First-principles data

We ran TM on Al8Cu4Rh3Co (Imm2, orthorhombic) (remark: doubtful: it includes the strain energy of another functional's geometry) and found that its formation energy per atom is -0.6 eV/atom.

We ran DFT (PBEsol) on GaTi3O6 (R3, rhombohedral) and found that its mixing energy relative to Ga2O3 and Ti2O3 in the R-3c structure is 79.41 meV/atom.